Computed values

| crystal | case | theory | remark | adsorption energy of the intact molecule, negative when bound [eV] |
|---|---|---|---|---|
| model SiOCH: methylated a-SiO2, 2.8 Si-CH3 nm⁻², 1.4 OH nm⁻² | bis(cyclopentadienyl)dihydridomolybdenum adsorbed, 1.45 nm² cell | optB88-vdW//r²SCAN+rVV10 | not checked against measurements; one patch of a glass that a learned potential made; the slab may have a lower form | -1.05 |